DFT results

With DFT-r2SCAN, we obtain for scandium nickel aluminum silicide (Sc2NiAl4Si2) (I4/mmm, tetragonal) a quadrupole coupling size (Ni) of 10.3 MHz, a highest NQR line (Ni) of 5.16 MHz, a field gradient Vzz (Al) of 3.04 ×10²¹ V/m², a field gradient's asymmetry (Al) of 0.73, a quadrupole coupling size (Al) of 10.8 MHz and a highest NQR line (Al) of 2.98 MHz.
Calculations on Co4Ni4Ir intermetallic (I4/mmm, tetragonal) with DFT-r2SCAN yield an interband ε2 (0.5 eV) of 103, an interband ε2 (0.75 eV) of 77, an interband ε2 (1 eV) of 53, an interband ε2 (1.25 eV) of 45, an interband ε2 (1.5 eV) of 35 and an interband ε2 (2 eV) of 23.
With r2SCAN shifted to the HSE06 gap, we obtain for AlTa(PO4)2(SO4) (Cc, monoclinic) a refractive index at long wavelengths of 1.67, an electronic permittivity of 2.78, a refractive index at 589 nm of 1.69, a birefringence at long wavelengths of 0.033, a birefringence at 589 nm of 0.037 and a Abbe number of 41.
Calculations on rubidium lithium plutonium bromide (Rb2LiPuBr6) (P2_1/c, monoclinic) with r2SCAN+rVV10 yield an energy above hull of 25 meV/atom, a cohesive energy of 3.53 eV/atom, a density of 4.58 g/cm³ and a formation energy with spin-orbit coupling of -1.931 eV/atom.
Calculations on cesium lithium neptunium oxide (Cs2LiNp3O12) (R-3m, rhombohedral) with DFT-r2SCAN yield an electrons per atom (filled shells, O 2p) of 4.4 and a band centre from the valence band top (filled shells, O 2p) of -2.42 eV.
Calculations on strontium copper nitride (SrCuN) (P4_2/mmc, tetragonal) with DFT-HSE06 yield a calculated least direct gap of 0.62 eV, a calculated band gap with spin-orbit coupling of 0.62 eV and a calculated least direct gap with spin-orbit coupling of 0.62 eV.
Calculations on Ba2AgAuBi2 intermetallic (P-6m2, hexagonal) with r2SCAN+rVV10 yield an interband ε2 (3 eV) of 11 and an interband ε2 (5 eV) of 6.2.
Calculations on Hf2N2S (P6_3/mmc, hexagonal) with DFT-HSE06 yield a calculated band gap of 1.77 eV.
With DFT-r2SCAN, we obtain for Mg3Cu4Al2 intermetallic (C2/m, monoclinic) an absorption of a small sphere in water (400 to 700 nm) of 19 μm²/μm³ and an absorption of a small sphere in water (700 to 1350 nm) of 2.4 μm²/μm³.
Calculations on Nb2Co4Zn3 intermetallic (C2/m, monoclinic) with DFT-r2SCAN yield a states at the Fermi level of 0.33 per eV per atom.
With DFT-r2SCAN, we obtain for CaRhIrGa2 (I-4m2) a plasma frequency of 2.90 eV, a rms Fermi velocity of 5.24 ×10⁵ m/s, a resistivity times mean free path of 31.8 ×10⁻¹⁶ Ω m², a lowest plasma frequency of 2.13 eV, a highest plasma frequency of 3.21 eV and a resistivity times mean free path along best axis of 26.7 ×10⁻¹⁶ Ω m².
With r2SCAN+rVV10, we obtain for MnSb2Te4 (C2/m, monoclinic) an electron density of states mass of 1.1 m_e, an effective density of conduction states at 300 K of 2.7e+19 per cm³, a distance to the next conduction band of its spin of 0.03 eV, a hole mass of 0.78 m_e, a hole density of states mass of 1.7 m_e and an effective density of valence states at 300 K of 5.6e+19 per cm³.
Calculations on DyZnTl intermetallic (P6_3/mmc, hexagonal) with DFT-r2SCAN yield a volume of 22.7 Å³ per atom.
With DFT-r2SCAN, we obtain for barium rhodium silicide (BaRh5Si3) (Cmcm, orthorhombic) a states at the Fermi level of 0.81 per eV per atom.
With r2SCAN+rVV10, we obtain for Zr(IO3)4 (P4/n) an energy above hull of 0.0 meV/atom, a cohesive energy of 3.66 eV/atom, a density of 5.09 g/cm³ and a formation energy with spin-orbit coupling of -0.936 eV/atom. As measured, Zr(IO3)4 (P4/n) has a density of 4.99 g/cm³ (single crystal, X-ray density, X-ray diffraction).
With DFT-r2SCAN, we obtain for potassium yttrium osmium oxide (KY2OsO6) (P2_1/c, monoclinic) a mean Bader basin volume (K) of 16.5 Å³, a mean Bader basin volume (Y) of 13.4 Å³, a mean Bader basin volume (Os) of 10.9 Å³ and a mean Bader basin volume (O) of 14.2 Å³.